Simulation summary

r²SCAN ΔSCF on r²SCAN+rVV10 geometries run on adsorbate-free Ru(0001), surface Ru atom (bonded to 9 Ru, and to Ti of the adsorbate; 0.1 Å below the adsorbate-free surface's top heavy atom) beside intact adsorbed TiCl4, coverage 0.99 per nm² (remark: its lab check passed, but had no case like this) finished: Fermi-referenced Ru 3d5/2 XPS binding energy calibrated to a single measured peak = 279.52 eV, Ru 3d5/2 BE shift from the substrate signal = -0.47 eV, initial-state Ru 3d5/2 chemical shift referenced to the substrate signal = -0.71 eV, final-state contribution to the Ru 3d5/2 core-level shift relative to the substrate peak = 0.24 eV